Computed values

Calculations on the recoil ejection of MoF3S from the surface of F-dosed single-layer MoS$_{2}$, 2.9 F per nm² (MoF$_{3}$S launched as a whole with 2.295 eV along the outward normal, its Mo having 1 bond to surface S and lying 1.57 Å below the outermost atom, 1.40 nm² surface cell, T = 0 K, single trajectory) with r2SCAN molecular dynamics yield a surface-normal KE of MoF$_{3}$S at 37.46 fs of 1.57 eV, a surface-normal KE of MoF$_{3}$S at 83.23 fs of 0.73 eV and a surface-normal KE of MoF$_{3}$S at 158.42 fs of 0.24 eV.